First-principles data

## HfTi2Mo in F-43m, (310) surface
DFT (PBEsol) results
vacuum work function: 3.62 eV